compound; space group; theory; ΔHf [eV per atom]
Hf3Ti7Ga3Sb3 (hafnium titanium gallium antimonide); No. 189; DFT (r2SCAN); -0.6
Zn17CrW18N36 (zinc chromium tungsten nitride); No. 12; DFT (r2SCAN); -0.4
AgP15 (silver phosphide); No. 2; r2SCAN+rVV10; 0.0
Y2Cu3Si (yttrium copper silicide); No. 25; DFT (r2SCAN); -0.4
Sr2InTaO6 (strontium indium tantalum oxide); No. 87; DFT (r2SCAN); -3.0
Rh3SnBi2 intermetallic; No. 63; DFT (r2SCAN); -0.3
Cu2InBSe4; I-4; r2SCANh; -0.4
TaNiAs (tantalum nickel arsenide); No. 62; DFT-PBEsol; -0.5